DFT results

formula & system & functional & remark & energy change on moving the solute from a substitutional site in bulk NiSi to the most stable segregation site [eV] \\
\hline
ruthenium substituted for silicon at the (101) twin boundary in MnP-structured NiSi & solute coverage of one atom per 1.01 nm² & GGA-PBEsol & not checked against measurements; may depend strongly on the coverage; the solute relaxes over 1 Å off that site & -1.16 \\